DFT results

trigonal Pd2ScZn2 (space group P-3m1) / LDA / E_f -0.53 eV per atom